Computed values

| Formula | Symmetry | Case | Method | Density of states within about 0.2 eV of the Fermi level [states/eV per atom] | Mean Fermi velocity [10⁵ m/s] |
|---|---|---|---|---|---|
| CdSnS | P3m1 | -1.2% biaxial strain in the (0001) plane | DFT-LDA | 0.327 | 7.566 |